Calculated properties

Within r²SCAN+D3(BJ), neutral $\mathrm{Va_{Ga}}$ (site 2 of 5) in ordered GaP$_{0.2}$As$_{0.8}$ (#8) (30-atom cell, from the pure elements) (remark: doubtful: it includes the strain energy of another functional's geometry) is found to have a ΔE$_{f}$ of 3.7 eV. Within PBE, a (0001) surface slab of Ti (about 14 Å thick, with Nb for the outermost Ti) is found to have an E$_{vac}$ − E$_{F}$ of 4.7 eV. Li3PSe4 (I-42m) was studied in TPSS (remark: doubtful: it includes the strain energy of another functional's geometry), where its ΔH$_{f}$ equals -0.8 eV/atom. The (100) surface of VCoSi (Pnma) (8.8 Å film) was studied in MS2, where its E$_{vac}$ − E$_{F}$ equals 4.8 eV. Neutral $\mathrm{Cd_{Te}}$ (site 2 of 3) in CdHg$_{5}$Te$_{6}$ (#157) (36-atom cell, from the pure elements) was studied in PET-OMAD-S (machine-learned potential), where its ΔE$_{f}$ equals 1.5 eV. Within PBEsol, IrCoNi$_{2}$Si$_{4}$ (#6) is found to have a cell volume per atom of 12 Å³/atom. Within PW91, a WGe$_{2}$(001) slab (#139) (8.2 Å film) (remark: doubtful: it includes the strain energy of another functional's geometry) is found to have a γ$_{surf}$ of 1.3 J m-2. Within PBE, a (001) surface slab of MnB (about 8 Å thick, with Cr for the outermost Mn) is found to have an E$_{vac}$ − E$_{F}$ of 4.5 eV. Within HSE06@PBE, Ga$_{3}$P$_{2}$As (#156) is found to have a calculated energy band gap of 2.0 eV. Within PBEsol, $\mathrm{Nb_{Ti}}$ in ordered Zr$_{0.5}$Ti$_{0.5}$O$_{2}$ (#51) (1 in 8) is found to have a ΔE$_{sub}$ of 1.2 eV. Within r2SCAN, neutral $\mathrm{Sr_{Al}}$ in MgCu2-type SrAl$_{2}$ (48-atom cell, Sr-rich) (remark: doubtful) is found to have a ΔE$_{f}$ of 1.1 eV. $\mathrm{S_{N}}$ (site 2 of 2) in Zr$_{4}$CN$_{3}$ (#12) (8.33% S) was studied in PBEsol (remark: doubtful: the average over energy may be far from the value at the Fermi level itself, and can even change the other way), where its near-Fermi-level density of states (DOS, window half-width ≈ 0.4 eV) equals 0.279 states/eV per atom. a zinc-blende GaSb(110) slab (6.6 Å film) was studied in PET-OMat-S (machine-learned potential), where its γ$_{surf}$ equals 0.5 J m-2. ordered W$_{0.375}$Mo$_{0.625}$N (#187) was studied in r2SCAN, where its lattice parameter along the a axis equals 2.847 Å and its unit cell dimension c equals 22.99 Å. Within r2SCAN, the (0001) surface of Zr3Al (P63/mmc) (5.0 Å film) is found to have a γ$_{surf}$ of 1.8 J m-2. Within PET-OMAD-S (machine-learned potential), a Nb$_{3}$Te$_{4}$(0001) slab (#176) (3.7 Å film) is found to have a γ$_{surf}$ of 0.6 J m-2. Within HSE06@PBE, $\mathrm{Ta_{Mo}}$ in a sheet of MoO$_{3}$ (25% Ta) (remark: doubtful) is found to have an ionization potential of 9.5 eV. Within PBE, neutral $\mathrm{Va_{Nb}}$ (6-fold site) in TaNbCN (#143) (36-atom cell) is found to have a near-Fermi-level density of states (DOS, window half-width ≈ 0.4 eV) of 0.405 states/eV per atom. Within PET-OMat-S (machine-learned potential), the (110) surface of CdO (F-43m) (10.9 Å film) is found to have a γ$_{surf}$ of 0.7 J m-2. Measurements on CdO (Fm-3m) find a mean surface energy of 0.5 J/m² (rough surface enthalpy from heat of dissolution of powder, heat of solution calorimetry). The (001) surface of WMo2 (Fmmm) (6.6 Å film) was studied in r2SCAN, where its calculated energy band gap equals 0.0 eV. an InLiO(110) slab (#123) (4.3 Å film) was studied in PBE, where its mean nearest-neighbor separation equals 2.137 Å, its extent of the slab's atomic coordinates along the surface normal equals 2.421 Å and its shortest interatomic distance d$_{min}$ equals 2.074 Å. Within r2SCAN, $\mathrm{Sn_{Ga}}$ in Cu$_{2}$InGaO$_{4}$ (#51) (1 in 4) is found to have a calculated max. energy gap near E$_{F}$ of 0.375 eV and a calculated energy separation between the highest filled and lowest empty states of 0.000 eV. Within r²SCAN+rVV10, VCrP$_{2}$Se$_{8}$ (#1) is found to have a near-Fermi-level density of states (DOS, window half-width ≈ 0.4 eV) of 0.153 states/eV per atom, a spin polarisation of the electronic states near the Fermi level of 92.27 % and a largest local spin magnetic moment μ$_{spin}$ of 2.883 μ_B. Within PBE+D3(BJ), a Sn$_{2}$CGe(11$\bar{2}$0) slab (#160) (7.8 Å film) (remark: doubtful: it includes the strain energy of another functional's geometry) is found to have a γ$_{surf}$ of 0.7 J m-2. Within PBEsol, the (100) surface of SrCu2Ge2 (I4/mmm) (6.3 Å film) is found to have an E$_{vac}$ − E$_{F}$ of 3.9 eV. A (110) surface slab of InZrCN (about 9 Å thick (on the ordered crystal's own axes), with Tl for the outermost In) was studied in PBEsol, where its near-Fermi-level density of states (DOS, window half-width ≈ 0.2 eV) equals 0.374 states/eV per atom. Within vdW-DF-C09, $\mathrm{Cu_{Zn}}$ in ZnF$_{2}$ (#60) (12.5% Cu) is found to have a M$_{tot}$ per cell of 1 μ_B and a largest local spin magnetic moment μ$_{spin}$ of 0.707 μ_B. a NiCuZn$_{2}$(110) slab (#47) (10.4 Å film) was studied in r2SCAN (remark: doubtful: it includes the strain energy of another functional's geometry), where its γ$_{surf}$ equals 1.4 J m-2. an ordered SnS$_{0.5}$Se$_{0.5}$(11$\bar{2}$0) slab (#166) (8.3 Å film) was studied in PBE, where its γ$_{surf}$ equals 0.2 J m-2. Within PBEsol, a two-dimensional crystal of MgCl$_{2}$ is found to have an EA of 2.2 eV. a HfTiN(110) slab (#31) (8.0 Å film) was studied in PBEsol, where its near-Fermi-level density of states (DOS, window half-width ≈ 0.2 eV) equals 1.040 states/eV per atom. A two-dimensional crystal of ordered GeSe$_{0.25}$S$_{0.75}$ was studied in WC, where its EA equals 3.5 eV.